Simulation summary

HSE06 predicts that Al2As3Ga4Sb3 in P3m1 (under biaxial strain of +3% in the (0001) plane, other dimensions fixed) has a calculated band gap of 0.15 eV.
GLLB-SC predicts that Hf2Pt2S3Se5 in P3m1 has a calculated band gap of 0.76 eV.
PBEsol+DMFT predicts that AgCo8NiPt2 in P2/m (-2% uniaxial deformation along [010]) has a calculated band gap of 0.00 eV.
HSE06@PBE predicts that CdMg2O4Zn in Pm has a calculated band gap of 2.97 eV.
DD-r²SCANH predicts that rhombohedral S in R-3 (at p = 0.5 GPa) has a calculated band gap of 3.82 eV. Experimentally, S (orthorhombic, Fddd) at ambient pressure has a band gap of 2.6 eV.
LDA predicts that SrZn5 in F-43m has a calculated band gap of 0.00 eV.
OFR2 gives C2H5N3O3 in Cc (at p = 2 GPa) a calculated band gap of 3.11 eV.
DSH gives In2ZrI6 in R-3 a calculated band gap of 2.24 eV.
SCAN+rVV10 gives Ba3O7V2 in I4/mmm (non-spin-polarized) a calculated band gap of 0.00 eV.
BEEF-vdW gives W3VSe8 in P-6m2 a calculated band gap of 0.00 eV.
HSE06 predicts that β-Si2W (-1.6% uniaxial deformation along [1-100]) has a calculated band gap of 0.45 eV. In the lab, Si2W (hexagonal, P6222) shows a band gap of 0.4 eV (film, resistivity vs temperature).
M05-2X predicts that I4PbRb2 in C2/m has a calculated band gap of 5.74 eV.
rev-vdW-DF2 predicts that B20 CrGe (+1.5% [111] uniaxial strain, lateral dimensions fixed) has a calculated band gap of 0.00 eV.
HSE06 gives As2B2GaSb in Imm2 ((100) in-plane biaxial strain of +1%) a calculated band gap of 0.00 eV.
r2SCAN gives Nb8Mo6FeNi in Fmmm (at 3 GPa) a calculated band gap of 0.00 eV.
PBEsol gives Ba2SSeTe2Ti in Immm a calculated band gap of 0.00 eV.
HSE06 gives Cl6KNa2Y in R3 ((0001) in-plane biaxial strain of -1.5%) a calculated band gap of 6.87 eV.
HSE06+D3 predicts that ClGeH3 in Cmc21 ((001) in-plane biaxial strain of +2%) has a calculated band gap of 6.15 eV.
r2SCAN predicts that Ni2RhSc4Zn in R-3m has a calculated band gap of 0.00 eV.
HSE06 gives CoV3 in Pm-3n ((110) in-plane biaxial strain of -1%) a calculated band gap of 0.00 eV.
LAK gives Nb7Ta4 in P-1 a calculated band gap of 0.00 eV.
rSCAN gives BaFeLa2O6 in R-3 a calculated band gap of 0.78 eV.
MVS gives Ti2Si2O7 in C2/m a calculated band gap of 0.00 eV.
r2SCAN gives Ru8Si in I4/mmm a calculated band gap of 0.00 eV.